DFT results

Crystal, Space group, Case, Theory, Remark, Result
Ba10Bi4O3, "I4/mmm, #139", "Pb substitutional on Bi (9-fold site), 1 in 8", SevenNet-0 (machine-learned potential), -, substitution energy 1.05 eV
Co3Cu5, "P2/m, #10", -, PBEsol, -, average distance from Cu to its 12 nearest neighbors 2.499 Å
Tl2MnCl2Br4, I4/mmm, "(101) surface, 17.1 Å film", r2SCAN+rVV10, -, total magnetic moment per atom 0.33 μ_B/atom
FeIrB, Fdd2, "(010) surface, 9.7 Å film", HSE06, doubtful: it includes the strain energy of another functional's geometry, surface energy 1.91 J/m^2
Pb5S3Se2, C2/m, "(110) surface, 8.0 Å film", HSE06, -, surface energy 0.32 J/m^2
(110)-oriented Ti2MoPd surface, "Fm-3m, #225", 6.6 Å film, PBEsol, -, surface energy 2.46 J/m^2
TiTa2Mo3, P4/mmm, "neutral Mo vacancy (next to 8 Ta), 24-atom cell, from the pure elements", r2SCAN, -, ΔEf 3.27 eV
KRbCo4Se4, Cmmm, -, HSE06, doubtful, atomic volume 22.6 Å³ per atom
Ni2InGa2, -, "(10-10) thin film, about 11 Å thick (on the ordered crystal's own axes), with Al for the outermost Ga", LDA, -, theoretical band gap 0.00 eV
MgScTa, Fmm2, -, PBEsol, -, atomic volume 20.3 Å³ per atom
(100)-oriented HfCrN surface, "P4/nmm, #129", 9.3 Å film, r2SCAN, doubtful, E_vac − EF 3.98 eV
K2MnGeF6, R-3, "Ag substituting for Ge, 1 in 4", PBEsol, doubtful: the cell's symmetry or starting geometry may have kept it from a lower structure, substitution energy 0.93 eV
ordered Mg0.4Cd0.6S0.8Te0.2, "R3m, #160", -, PBEsol, -, K0 54 GPa
(101)-oriented Ta5W4Pt surface, "P4/mmm, #123", 12.7 Å film, PBEsol, -, E_vac − EF 4.06 eV
Ba2SrTaO6, "C2/m, #12", -, HSE06, doubtful: it includes the strain energy of another functional's geometry, E_form -2.72 eV atom⁻¹
ordered HfSn0.5Ge0.5O4, "Pmmm, #47", "neutral Hf vacancy defect (site 2 of 3), 24-atom cell, from the pure elements", MACE-MPA-0 (machine-learned potential), -, ΔEf 16.32 eV